Calculated properties

Task: estimate the r²SCAN+U result for LiSrCoO3 [P4/mmm].
Answer: formation energy -1.76 eV/atom

Q: What does r²SCAN+U give for α-FeSO$_{4}$?
A: The density is 3.61 g/cm³.
Experiment gives it a density of 3.65 g/cm³ (α, CrVO4 type, powder, X-ray density).

Task: estimate the PET-OMAD result for Ba$_{3}$Rh$_{5}$In [P-3m1, #164].
Answer: rise of pressure for each kelvin at fixed volume and 300 K by a learned potential 5.42 MPa/K

Q: What does PBE give for GaTa$_{4}$P$_{4}$Te$_{4}$ [F-43m, #216]?
A: The largest atomic moment is 0.22 μB, the magnetisation is 0.00 T, the size of the spin polarisation at Fermi level is 0.0 % and the lead of parallel spins over the best other order is -3 meV per magnetic atom.